Simulation summary

Calculations on Si* + MoF6* → SiF* + MoF5* on Si-terminated tetragonal MoSi2(112) with harmonic transition-state theory on RPBE//rev-vdW-DF2 (remark: the surface itself rearranges; a lower path, on which other bonds change too, may exist; only an estimate, as no saddle converged) yield a log10 of the forward rate constant in s⁻¹ at 200 °C, per site at unit coverages of -22.6, a log10 of the forward rate constant in s⁻¹ at 300 °C, per site at unit coverages of -16.7, a log10 of the forward rate constant in s⁻¹ at 400 °C, per site at unit coverages of -12.5 and a log10 of the reverse rate constant in s⁻¹ at 300 °C, per site at unit coverages of -17.4. Calculations on the reaction Al(N(CH3)2)2(acac)* → Al(N(CH3)2)(acac)* + N(CH3)2* on Al-terminated RuAl(100) (acac: acetylacetonate) with r2SCAN+rVV10//rev-vdW-DF2 (remark: this method puts whole depositions too far uphill) yield a reaction energy at infinite separation of the adsorbed species of 0.03 eV. Calculations on tungsten at the coincidence-lattice interface of rhodium (111) with the aluminum-terminated (0001) face of α-phase Al2O3 (most stable site, one solute atom per 0.75 nm², matched at 3:1 surface cells, rotated by 30°, Al2O3 strained by -2.2% and -2.2%) with r²SCAN (remark: an idealized interface, with no sites tried inside the Al2O3; the host has moments that may be an artifact) yield a d_min(W-Rh) at the W solute of 2.62 Å, a Bader charge of the W solute of 1.22 e and a Voronoi volume of the W solute of 13.3 Å^3. With ωB97M-V//r2SCAN+rVV10, we obtain for the etch step (*O)3SiF + HF(g) → (*O)2SiF2 + *OH (HF breaking the Si-O back bond, with a neighbouring group of the surface as the proton's relay) on a-SiO2 with 4.1 OH/nm² (at a site where one Si atom starts bonded to F at 1.58, O at 1.60, O at 1.61, O at 1.63 Å, 1.45 nm² cell) (remark: r2SCAN+rVV10 missed its lab check on barriers; one patch of a glass that a learned potential made; one site of one small amorphous model; the reference surface relaxed to a lower form; the surface is metastable, as it has a lower form) a forward activation barrier starting from the adsorbed reactant of 0.94 eV, a transition-state energy relative to the separated reactants of 0.40 eV and a barrier height for the reverse reaction of 1.74 eV.